DFT (r2SCAN) run on Ag8Ca3 (Im-3m, #229), dilute Al solute (remark: it replaces Ag; with a chemical potential of -0.1 eV for the replaced atom) finished: heat of solution ΔH_sol from the pure element = -0.37 eV
DFT (r2SCAN) run on FeSi-type cobalt monosilicide, dilute P solute (remark: it replaces Si; with a chemical potential of -0.96 eV for the replaced atom) finished: heat of solution ΔH_sol from the pure element = -0.42 eV
DFT (r2SCAN) run on Ge2Rh2Th (I4/mmm, #139), dilute Ga solute (remark: it replaces Ge; with a chemical potential of -0.73 eV for the replaced atom) finished: heat of solution ΔH_sol from the pure element = -0.73 eV
DFT (r2SCAN) run on ordered TiGe0.25Si0.75 (P21/m, #11), dilute Ta solute (remark: it replaces Ti; with a chemical potential of -1.33 eV for the replaced atom) finished: heat of solution ΔH_sol from the pure element = -0.82 eV
DFT (r2SCAN) run on gamma′-AlCu3, dilute Ir solute (remark: it replaces Cu; with a chemical potential of -0.07 eV for the replaced atom) finished: heat of solution ΔH_sol from the pure element = -0.67 eV
DFT (r2SCAN) run on B2 RhAl (Pm-3m), dilute Mn solute (remark: it replaces Al; with a chemical potential of -2.33 eV for the replaced atom) finished: heat of solution ΔH_sol from the pure element = -1.37 eV
DFT (r2SCAN) run on AlB2-type TaB2 (P6/mmm), dilute Ru solute (remark: it replaces Ta; with a chemical potential of -1.32 eV for the replaced atom) finished: heat of solution ΔH_sol from the pure element = 0.89 eV
DFT (r2SCAN) run on titanium trialuminide (I4/mmm, #139), dilute Ni solute (remark: it replaces Al; with a chemical potential of -0.34 eV for the replaced atom) finished: heat of solution ΔH_sol from the pure element = -0.57 eV
DFT (r2SCAN) run on D019 Fe3Sn, dilute Ca solute (remark: it replaces Sn; with a chemical potential of 0.0 eV for the replaced atom) finished: heat of solution ΔH_sol from the pure element = 1.18 eV
DFT (r2SCAN) run on RhTe2Zr6 (P-62m, #189), dilute Si solute (remark: it replaces Te; with a chemical potential of -2.42 eV for the replaced atom) finished: heat of solution ΔH_sol from the pure element = -2.41 eV
DFT (r2SCAN) run on L10 MnIr (P4/mmm), dilute Pt solute (remark: it replaces Ir; with a chemical potential of -0.66 eV for the replaced atom) finished: heat of solution ΔH_sol from the pure element = -0.96 eV
DFT (r2SCAN) run on Mn5Si3-type pentaniobium trisilicide, dilute Pd solute (remark: it replaces Nb; with a chemical potential of -0.26 eV for the replaced atom) finished: heat of solution ΔH_sol from the pure element = 0.22 eV
DFT (r2SCAN) run on niobium monoxide (Pm-3m, #221), dilute Al solute (remark: it replaces Nb; with a chemical potential of -0.38 eV for the replaced atom) finished: heat of solution ΔH_sol from the pure element = 0.48 eV
DFT (r2SCAN) run on Mg5Pd2 (P63/mmc, #194), dilute Cu solute (remark: it replaces Pd; with a chemical potential of -1.46 eV for the replaced atom) finished: heat of solution ΔH_sol from the pure element = -0.11 eV
DFT (r2SCAN) run on epsilon-Ag3Sn (Pmmn, #59), dilute Sb solute (remark: it replaces Sn; with a chemical potential of 0.0 eV for the replaced atom) finished: heat of solution ΔH_sol from the pure element = 0.10 eV
DFT (r2SCAN) run on N6Nb5 (P63/mcm, #193), dilute Co solute (remark: it replaces Nb; with a chemical potential of -1.92 eV for the replaced atom) finished: heat of solution ΔH_sol from the pure element = -0.03 eV